Calculated properties

- Pt5SbP (space group #123), (102) surface plane: r2SCAN meta-GGA surface energy 0.64 J/m2
- Y2RuAl (space group Fm-3m), (210) surface: r2SCAN meta-GGA surface energy 1.22 J/m2
- RhPb (space group #221), (111) surface plane: r2SCAN+rVV10 surface energy 0.70 J/m2
- Li3Pt2 (space group #166), (10-11) surface plane: DFT (PBE) (remark: perhaps lowered by a distortion) surface energy 0.72 J/m2
- Al4Hf3S12 (space group #12), (001) surface plane: r2SCAN+rVV10 surface energy 0.11 J/m2
- AcTlSi (space group Imma), (103) surface: r2SCAN meta-GGA (remark: perhaps lowered by a distortion) surface energy 0.53 J/m2
- BaGaSiH (space group P3m1), (01-11) surface: r2SCAN+rVV10 (remark: may be polar) surface energy 0.96 J/m2
- AcCuC (space group #12), (11-1) surface plane: r2SCAN meta-GGA surface energy 0.91 J/m2
- YZnAsO (space group #166), (10-17) surface plane: r2SCAN meta-GGA surface energy 0.72 J/m2
- Rb4LiSiO4 (space group #82), (110) surface plane: DFT (PBE) surface energy 0.05 J/m2
- ThHfSb (space group #139), (001) surface plane: r2SCAN meta-GGA surface energy 1.02 J/m2
- MoS3 (space group #11), (100) surface plane, same orientation, cut at a different position: r2SCAN+rVV10 (remark: perhaps lowered by a distortion) surface energy 0.22 J/m2
- Ir3Si (space group #140), (112) surface plane: r2SCAN meta-GGA surface energy 2.73 J/m2
- Mg2TiO3 (space group #194), (10-10) surface plane: r2SCAN meta-GGA surface energy 1.56 J/m2
- KRu2P2 (space group #139), (001) surface plane: r2SCAN+rVV10 surface energy 0.55 J/m2
- CaBe2Ge2-type LaNi2As2, (100) surface plane, spin polarization neglected: DFT (PBE) surface energy 0.94 J/m2
- Li4Sc5Po6Te4 (space group #12), (001) surface plane, same orientation, cut at a different position: r2SCAN+rVV10 surface energy 0.60 J/m2
- YPtP (space group P-6m2), (0001) surface: r2SCAN meta-GGA surface energy 1.71 J/m2
- BaZnBiSb (space group #139), (118) surface plane: r2SCAN+rVV10 surface energy 0.65 J/m2
- ThIr2Si2 (space group I4/mmm), (001) surface: r2SCAN meta-GGA surface energy 1.75 J/m2
- K2Ta3Se6 (space group #189), (0001) surface plane: DFT (PBE) surface energy 0.27 J/m2
- Th2Al2C3 (space group Pnnm), (210) surface: r2SCAN+rVV10 surface energy 1.75 J/m2
- Sr2Ir3Ga (space group R-3m), (10-11) surface: r2SCAN meta-GGA surface energy 1.02 J/m2
- BaSc2Ti3Ru4 (space group #129), (001) surface plane: r2SCAN meta-GGA surface energy 0.37 J/m2